First-principles data

compound & symmetry & system & method & result \\
\hline
beta-GaSe & - & sheet, 1L & r2SCAN+D3(BJ) & average nearest-neighbor distance 2.446 Å; out-of-plane distance between the outermost atoms 4.755 Å; lattice parameter a 3.752 Å \\
orthorhombic zirconium hafnium selenide Zr$_{3}$HfSe$_{8}$ & No. 25 & sheet, 2 layers thick & PBE+D3(BJ) & average nearest-neighbor distance 2.596 Å; out-of-plane distance between the outermost atoms 13.80 Å; average interlayer distance d 7.797 Å \\
cadmium zinc sulfide CdZn$_{3}$S$_{4}$ & - & (11-20) film, thickness ≈ 8 Å, indices referred to the ordered cell, O substituted for the outermost S & PBE & average nearest-neighbor distance 2.235 Å; out-of-plane distance between the outermost atoms 6.001 Å; nearest-neighbour separation between a substitutional atom and the host film 1.887 Å \\
Sn3SiGeC3 & R3m & (11-20) surface, 3.6 Å film & PBE & average nearest-neighbor distance 1.930 Å; slab thickness d between the centres of the outermost atoms 3.160 Å; shortest interatomic distance 1.297 Å \\
ZrTiSi4 & P2/c & (001) surface, 8.5 Å film & r2SCAN & average nearest-neighbor distance 2.511 Å; slab thickness d between the centres of the outermost atoms 7.838 Å; shortest interatomic distance 2.417 Å \\
tetragonal CoPd$_{2}$Ni$_{2}$ intermetallic & No. 107 & (110) surface plane, thickness t = 5.6 Å & PBEsol & average nearest-neighbor distance 2.461 Å; slab thickness d between the centres of the outermost atoms 3.879 Å; shortest interatomic distance 2.318 Å \\
trigonal scandium indium selenide ScInSe$_{3}$ & No. 156 & sheet, 2 layers thick & PBE+D3(BJ) & average nearest-neighbor distance 2.588 Å; out-of-plane distance between the outermost atoms 16.36 Å; average interlayer distance d 9.676 Å \\
trigonal nickel zinc indium antimonide NiZnInSb(11$\bar{2}$0) slab & No. 156 & thickness t = 6.4 Å & PBE & average nearest-neighbor distance 2.556 Å; slab thickness d between the centres of the outermost atoms 4.573 Å; shortest interatomic distance 2.458 Å \\
rhombohedral In$_{2}$PSb(11$\bar{2}$0) slab & No. 166 & thickness t = 3.9 Å & PBEsol & average nearest-neighbor distance 2.609 Å; slab thickness d between the centres of the outermost atoms 2.796 Å; shortest interatomic distance 2.541 Å \\
orthorhombic tungsten titanium oxide WTiO$_{4}$(010) slab & No. 65 & thickness t = 13.9 Å & PBE & average nearest-neighbor distance 1.959 Å; slab thickness d between the centres of the outermost atoms 13.27 Å; shortest interatomic distance 1.856 Å \\
tetragonal CNZr$_{2}$(110) slab & No. 123 & thickness t = 9.2 Å & PBEsol & average nearest-neighbor distance 2.222 Å; slab thickness d between the centres of the outermost atoms 6.996 Å; shortest interatomic distance 2.125 Å \\
monoclinic Ge$_{4}$S$_{2}$SeTe & No. 6 & sheet, 2 layers thick & rev-vdW-DF2 & average nearest-neighbor distance 2.503 Å; out-of-plane distance between the outermost atoms 8.229 Å; average interlayer distance d 5.340 Å \\
BiC$_{6}$P$_{2}$V$_{3}$ & - & sheet & PBEsol & average nearest-neighbor distance 1.901 Å; out-of-plane distance between the outermost atoms 3.769 Å; lattice parameter a 5.384 Å; average distance from Bi to its 3 nearest neighbors 2.357 Å; average distance from P to its 3 nearest neighbors 1.853 Å \\
orthorhombic PdPtSn$_{8}$ intermetallic & No. 21 & (100) surface plane, thickness t = 9.6 Å & PBEsol & average nearest-neighbor distance 2.686 Å; slab thickness d between the centres of the outermost atoms 8.888 Å; shortest interatomic distance 2.647 Å \\
Nb2TaMoS4Se4 & - & sheet & PBE & average nearest-neighbor distance 2.489 Å; out-of-plane distance between the outermost atoms 3.467 Å; lattice parameter a 6.756 Å; lattice constant b 11.66 Å; average distance from Mo to its 6 nearest neighbors 2.508 Å; average distance from Ta to its 6 nearest neighbors 2.533 Å \\
trigonal ClHfSb & No. 156 & sheet, 2 layers thick & PBE+D3(BJ) & average nearest-neighbor distance 2.737 Å; out-of-plane distance between the outermost atoms 11.75 Å; average interlayer distance d 7.580 Å \\